Computed values

monoclinic Ba3Sr3TiO8 in C2/m, #12 by rigid-ion Morse (force field) -> GH 36.87 GPa, Young's modulus E in the Hill approximation 93.07 GPa, highest Γ-point phonon frequency of the simulation cell 588.3 1/cm, Hill-averaged Poisson ratio 0.262, longitudinal wave speed cL in a polycrystal 4.792 km s⁻¹, isotropic aggregate VS 2.721 km s⁻¹
orthorhombic Ni10Au2InCo3 in Pmmm, #47 by PET-OMat-S (machine-learned potential) -> GH 69.41 GPa, Young's modulus E in the Hill approximation 183.8 GPa, highest Γ-point phonon frequency of the simulation cell 279.9 1/cm, enthalpy of mixing ΔH_mix from the I4/mmm end members Ni5AuIn2 and Ni5AuCo2 25.05 meV per atom, Hill-averaged Poisson ratio 0.324, longitudinal wave speed cL in a polycrystal 4.997 km s⁻¹
RbMgRhCl6 in P312 by SevenNet-0 (machine-learned potential) -> GH 8.09 GPa, Young's modulus E in the Hill approximation 21.15 GPa, C11 42.15 GPa, C12 18.56 GPa, C13 11.17 GPa, C33 17.70 GPa
Al8Si in I4/mmm by PET-OMat-S (machine-learned potential) -> GH 25.33 GPa, Young's modulus E in the Hill approximation 68.49 GPa, C11 113.6 GPa, C12 57.66 GPa, C13 60.55 GPa, C33 110.0 GPa
triclinic Li2AgMnCl6 in P1, #1 by GGA-PBEsol -> GH 12.12 GPa, Young's modulus E in the Hill approximation 32.07 GPa, maximum site-projected spin moment 3.628 Bohr magnetons, Hill-averaged Poisson ratio 0.323
monoclinic ScNiAl4 in P21/m, #11 by MACE-MPA-0 (machine-learned potential) -> GH 52.79 GPa, Young's modulus E in the Hill approximation 134.5 GPa, Hill-averaged Poisson ratio 0.274, longitudinal wave speed cL in a polycrystal 6.859 km s⁻¹, isotropic aggregate VS 3.829 km s⁻¹, Debye temperature ΘD from the average sound velocity 500.9 K
orthorhombic Ti2Al3Pt3 in Pmmn, #59 by PET-OMAD-S (machine-learned potential) -> GH 69.09 GPa, Young's modulus E in the Hill approximation 180.2 GPa, highest Γ-point phonon frequency of the simulation cell 336.6 1/cm, Hill-averaged Poisson ratio 0.304, longitudinal wave speed cL in a polycrystal 4.836 km s⁻¹, isotropic aggregate VS 2.565 km s⁻¹
W in Im-3m by PET-MAD-S 1.6 (machine-learned potential) -> GH 125.8 GPa, Young's modulus E in the Hill approximation 319.9 GPa, C11 410.2 GPa, C12 145.5 GPa, C44 121.5 GPa, Hill-averaged Poisson ratio 0.272 [expt.: shear modulus 148 GPa (drawn), Young's modulus 407 GPa (bcc, 293 K), C11 501 GPa (bcc, single crystal, 298 K), C12 203 GPa (cubic, single crystal, 298 K), C44 161 GPa (single crystal, 293 K), Poisson's ratio 0.28 (bcc)]
orthorhombic Sc4Sb3S in Cmmm, #65 by PET-MAD-S 1.6 (machine-learned potential) -> GH 46.64 GPa, Young's modulus E in the Hill approximation 114.3 GPa, Hill-averaged Poisson ratio 0.226, longitudinal wave speed cL in a polycrystal 5.093 km s⁻¹, isotropic aggregate VS 3.032 km s⁻¹, Debye temperature ΘD from the average sound velocity 348.3 K
tetragonal Fe2NiAs in I-4, #82 by PET-OMat-S (machine-learned potential) -> GH 45.00 GPa, Young's modulus E in the Hill approximation 121.4 GPa, C11 185.0 GPa, C12 123.5 GPa, C13 103.4 GPa, C33 174.9 GPa
orthorhombic La4Cd2Zn2Sb3PO4 in Fmm2, #42 by MACE-MPA-0 (machine-learned potential) -> GH 28.56 GPa, Young's modulus E in the Hill approximation 75.29 GPa, highest Γ-point phonon frequency of the simulation cell 464.6 1/cm, enthalpy of mixing ΔH_mix from the P-4m2 end members La2CdZnSb2O2 and La2CdZnP2O2 11.50 meV per atom, Hill-averaged Poisson ratio 0.318, longitudinal wave speed cL in a polycrystal 4.028 km s⁻¹
orthorhombic Ca2TeF2 in Fmmm, #69 by GGA-PBEsol (remark: doubtful: it relaxed to a cell whose proportions differ from the given one's by over 8%) -> GH 31.15 GPa, Young's modulus E in the Hill approximation 79.49 GPa, C11 125.8 GPa, C12 23.51 GPa, C13 34.19 GPa, C33 98.35 GPa
Zr2Rh2Ag in P4/mbm by SevenNet-l3i5 (machine-learned potential) -> GH 31.93 GPa, Young's modulus E in the Hill approximation 88.79 GPa, C11 165.6 GPa, C12 127.2 GPa, C13 113.3 GPa, C33 177.5 GPa
tetragonal CaMgLaAg in P4mm, #99 by PET-MAD-S 1.6 (machine-learned potential) -> GH 13.95 GPa, Young's modulus E in the Hill approximation 36.78 GPa, C11 42.91 GPa, C12 25.53 GPa, C13 31.35 GPa, C33 42.77 GPa
CaY2Te3 in Immm by PET-MAD-S 1.6 (machine-learned potential) -> GH 19.87 GPa, Young's modulus E in the Hill approximation 52.70 GPa, Hill-averaged Poisson ratio 0.326, longitudinal wave speed cL in a polycrystal 3.744 km s⁻¹, isotropic aggregate VS 1.901 km s⁻¹, Debye temperature ΘD from the average sound velocity 203.6 K
orthorhombic Ir3Rh3Pt2Al8 in Fmm2, #42 by PET-OMat-S (machine-learned potential) -> GH 91.33 GPa, Young's modulus E in the Hill approximation 237.8 GPa, highest Γ-point phonon frequency of the simulation cell 325.6 1/cm, enthalpy of mixing ΔH_mix from the Pmmm end members Rh3PtAl4 and Ir3PtAl4 0.675 meV per atom, Hill-averaged Poisson ratio 0.302, longitudinal wave speed cL in a polycrystal 5.378 km s⁻¹